Calculated properties

Crystal & Case & Theory & Result \\
\hline
gas-phase abstraction by OH from Ni(dmap)2, giving Ni(CH3N(CH2)CH2CH(CH3)O)(dmap) and H2O & dmap: 1-dimethylamino-2-propoxide & ωB97X-D3(BJ) & d(O–H) of the new bond in the second product 0.96 Å; Mayer bond order of the new O-H bond in the second product 1.00; Hirshfeld charge at the O center of the second product -0.33 e \\
the reactant complex of the gas-phase oxidative addition RuH2(PF3)3 + CH3OH → RuH3(CH3O)(PF3)3 & singlet & ωB97X-D3(BJ) & distance between the O and H atoms whose bond is broken in the reaction 0.96 Å; Mayer bond order for the oxygen–hydrogen bond that undergoes cleavage in the reaction 0.94; Ru–O distance (bond formed in the reaction) 2.22 Å; Mayer bond order (MBO) of the Ru–O bond created during the reaction 0.31; Ru–H distance (bond formed in the reaction) 2.67 Å; Mayer bond order (MBO) of the Ru–H bond created during the reaction 0.00 \\